According to r2SCAN, the random-alloy phase of GdHoTi$_2$O$_7$ (space group Fd$\bar{3}$m, #227) (remark: The cell didn't keep the structure that is given, since the atoms of one kind of site moved 0.10 Å together, so its values are those of a distorted form) has a mean absolute spin magnetic moment in Gd atomic spheres with the Ho 4f moments omitted of 6.83 Bohr magnetons. According to r2SCAN, the (010) surface of HoNiGe2 (space group Cmcm) (ending in Ge over Ho) has an outward relaxation of surface Ge atoms relative to the slab center of -0.08 angstrom. At the r2SCAN level, a dilute Ru impurity in Ti$_2$GeSi (space group P2$_1$/m, #11) (remark: it replaces Ti) shows an enthalpy of solution at saturation of 1.43 eV and a volume change of -2.1 Å³ per solute atom. At the HSE06 level, a (010) slab of Ba$_2$Nb$_2$O$_7$ (barium niobium oxide) (space group Cmc2$_1$, #36) (O termination above BaO, from the bulk band edges) shows an E$_{vac}$ − E$_{VBM}$ of 7.63 eV. According to r2SCAN+rVV10 with HSE06 band edges, erbium-site zirconium in CsErCdTe$_3$ (cesium erbium cadmium telluride) (space group Cmcm, #63) has a non-4f unpaired-electron count for net charge +1 of 0.00, a non-4f unpaired-electron count for net charge 0 of 1 and a non-4f unpaired-electron count for net charge -1 of 2. According to r2SCAN+U, a (111) slab of ScCrF$_6$ (scandium chromium fluoride) (space group Fm$\bar{3}$m, #225) (half a plane of Cr termination above 3 F, from the bulk band edges) has an EA of 5.06 eV. According to r2SCAN with HSE06 band edges, C on P's site in LiBeP (space group P4/nmm) (in the growth that favours it most) has a midgap formation energy of 1.61 eV. According to DD-RSH-CAM, selenium-site nitrogen in BaAgScSe$_3$ (barium silver scandium selenide) (space group P2$_1$/m, #11) (site 2e at 0.54 0.25 0.36) has a (0/−) acceptor level above the valence band of 0.03 eV and a (0/−) acceptor level below the conduction band of 1.72 eV. At the HSE06 level, CrPSe$_2$S$_2$ (space group C2/m, #12) shows a calculated single-layer band gap of 1.98 eV. According to r2SCAN+rVV10 with HSE06 band edges, the silicon vacancy in BaGeSiS$_4$ (space group P2$_1$/m, #11) has a (2+/+) double donor level above the valence band of 0.57 eV, a (2+/+) double donor level below the conduction band of 2.83 eV, a (+/0) donor level above the valence band of 0.65 eV, a (+/0) donor level below the conduction band of 2.75 eV, a (0/2−) transition level above the valence band of 1.77 eV and a (0/2−) transition level below the conduction band of 1.63 eV. According to r2SCAN with HSE06 band edges, the beryllium vacancy in Be$_2$Sn$_2$As$_3$P (space group C2, #5) (remark: further charges may be stable) has a number of unpaired electrons (q = +2) of 0.00, a number of unpaired electrons (q = +1) of 1, a number of unpaired electrons (q = 0) of 0.00 and a number of unpaired electrons (q = -2) of 0.00. According to HSE06, a native nitrogen interstitial in Al$_{17}$O$_{21}$N$_3$ (space group P1, #1) has a (0/−) acceptor level above the valence band of 3.29 eV, a (0/−) acceptor level below the conduction band of 2.57 eV, a (−/3−) transition level above the valence band of 3.82 eV and a (−/3−) transition level below the conduction band of 2.05 eV.